Simulation summary

compound  space group  case  theory  remark  substitution energy [eV]
Ta₂Mo₂SSe₇  Pm, monoclinic  substitutional Bi on the Se site (BiSe) (site 4 of 7), 1-in-14 replacement  PET-MAD-S 1.6 (machine-learned potential)  doubtful: it includes the strain energy of another functional's geometry  2.1
SrGa₂Al₆  P4/mmm, tetragonal  substitutional Ge on the Al site (GeAl) (site 2 of 3), 1-in-24 replacement  MACE-MPA-0 (machine-learned potential)  -  0.3
Zr₃NbC₄  Cmmm, orthorhombic  substitutional Hf on the Zr site (HfZr) (site 1 of 2), 1-in-12 replacement  hybrid DFT (HSE06)  doubtful: it includes the strain energy of another functional's geometry  0.0
TaV₂SnS₈  P2/m, monoclinic  substitutional Ga on the vanadium site (Ga_V) (site 2 of 2), 1-in-4 replacement  r2SCAN+D3(BJ)-ATM  doubtful: it includes the strain energy of another functional's geometry  1.7